First-principles data

[r²SCAN with semicore states] low-density amorphous InGaZnO4 (5.24 g/cm³), O atom (bonded to 3 Ga at 1.85 to 1.89 Å), quenched structure 8, no defects (remark: such values missed their lab check; a learned potential made the glass): ¹⁷O quadrupolar coupling constant C_Q = 5.77 MHz